First-principles data

1. zinc-blende InAs in F-43m, -4.5% biaxial strain in the (001) plane: PBEsol+D3 strain energy per atom 28.46 meV atom⁻¹, ⟨σ$_∥$⟩ (tension positive) -3.822 GPa
2. Sc2GaAlO6 in P-6m2, -2.25% uniaxial strain along [1-100], other dimensions held: SevenNet-l3i5 (machine-learned potential) strain energy per atom 5.134 meV atom⁻¹, axial stress under uniaxial loading (tensile positive) -6.786 GPa